First-principles data

When AlZn$_2$NaS$_4$ (I$\bar{4}$2m) is calculated with PET-MAD-S 1.6+D3(BJ) (machine-learned potential), the formation energy is -1.23 eV per atom.
When BaSrTe2 (R3m) is calculated with PBEsol, the volume is 38.9 Å³ per atom.
We ran PET-OMat-S (machine-learned potential) on AlCuAgIr (F$\bar{4}$3m) and found that its shear modulus (Hill average) is 30.76 GPa, its Young's modulus (Hill average) is 86.82 GPa, its elastic constant C11 is 166.6 GPa, its elastic constant C12 is 161.6 GPa, its elastic constant C44 is 90.83 GPa and its Poisson's ratio (Hill average) is 0.411.
We ran optPBE-vdW on AlRbPH (P6$_3$mc) (remark: without LO-TO splitting) and found that its highest zone-center phonon frequency is 1653 cm⁻¹.